First-principles data

According to AM05, the point defect In_Mg in wolframite-type magnesium tungstate (1 in every 4 substituted) (remark: doubtful: it includes the strain energy of another functional's geometry) has a substitution energy of 3.94 eV.

According to r²SCAN+D4, the point defect Sb_Te (site 4 of 6) in Cd6HgSeTe6 (space group No. 160) (1 in every 18 substituted) has a substitution energy of 1.21 eV.

According to MS1, the point defect Bi_Te (site 1 of 2) in InSbTe2 (space group No. 160) (1 in every 14 substituted) (remark: doubtful) has a substitution energy of 0.45 eV.

At the SevenNet-l3i5 (machine-learned potential) level, the point defect Sb_Hg (site 3 of 3) in MgCd4Hg3S8 (space group No. 156) (1 in every 9 substituted) shows a substitution energy of 0.69 eV.

At the rVV10 level, the point defect Al_Cr in 2H-chromium disulfide (1 in every 8 substituted) shows a substitution energy of 1.98 eV.

According to PET-MAD-S 1.6 (machine-learned potential), P substituting for Ge (site 3 of 5) in SnGe5Si8 (space group Imm2) (1 in 10) has a substitution energy of 0.35 eV.

At the DFT-PBEsol level, the point defect Nb_Ta (site 2 of 4) in Ta4WTiC6 (space group No. 156) (1 in every 16 substituted) shows a substitution energy of 0.14 eV.

According to DFT-HSE06, the point defect Bi_Ge in Li2ZnGeS4 (space group No. 7) (1 in every 4 substituted) has a substitution energy of 2.02 eV.

According to DFT-PBEsol, the point defect Al_Zn (11-fold site) in Ir2AuZn4 (space group No. 65) (1 in every 16 substituted) has a substitution energy of -1.02 eV.

According to DFT-HSE06, Ga substituting for In (site 2 of 2) in Mg12RhIn3 (space group P4/mmm) (1 in 6) has a substitution energy of 0.10 eV.

According to TPSS, the point defect Cr_Rh in B2 RhIn (1 in every 16 substituted) (remark: doubtful: it includes the strain energy of another functional's geometry) has a substitution energy of 1.67 eV.

According to r²SCAN+D3(BJ), Pd substituting for Mo in 2H-MoS2 (space group P63/mmc) (1 in 18) has a substitution energy of 5.14 eV.